Computed values

Q: What does r²SCAN ΔSCF on r²SCAN+rVV10 geometries give for a surface Al atom (bonded to 3 O, and to C of the adsorbate; 0.1 Å below the adsorbate-free surface's top heavy atom) beside intact adsorbed GaMe3 on bare a-Al2O3 surface (at a coverage of 0.90/nm²) (remark: its lab check passed, but had no case like this; one small patch, and a learned potential made the glass; partly dissociated, with a bond stretched by over 18%; its calibration, in a metal, may not carry over; at best metastable, as a reacted form is lower)?
A: The Al 2p3/2 core ionization energy (relative to the vacuum level of the surface with no adsorbate, calibrated using one experimental peak) is 79.26 eV.

Task: estimate the PBEsol ΔSCF on r²SCAN+rVV10 geometries result for a surface Al atom (bonded to 3 N, and to N of the adsorbate; 0.1 Å above the adsorbate-free surface's top heavy atom) beside reacted HfCp(NMe2)3 (split into C9H17HfN2 (on Al and N) and C2H6N (on Al)) on bare AlN(10-10) (coverage 0.59 per nm²) (remark: its lab check passed, but had no case like this; its calibration, in a metal, may not carry over; other products may be lower).
Answer: Al 2p3/2 core ionization energy (relative to the vacuum level of the surface with no adsorbate, calibrated using one experimental peak) 77.21 eV

Q: What does r²SCAN ΔSCF on r²SCAN+rVV10 geometries give for a surface Al atom (bonded to 6 Al, and to Cl and Ti of the adsorbate; 0.3 Å above the adsorbate-free surface's top heavy atom) beside the adsorbed product of the step TiCl4 → TiCl3* + Cl* on bare Al(111) (coverage 0.91 per nm²) (remark: its lab check passed, but had no case like this; the product may have lower forms)?
A: The Al 2p3/2 binding energy (referenced to the Fermi level, calibrated to one measured line) is 73.12 eV, the Al 2p3/2 relative binding energy (substrate line set to zero) is 0.47 eV, the Al 2p3/2 CLS in the initial-state approximation, relative to the substrate peak is 0.51 eV and the final-state component of the Al 2p3/2 CLS (referenced to the substrate line) is -0.04 eV.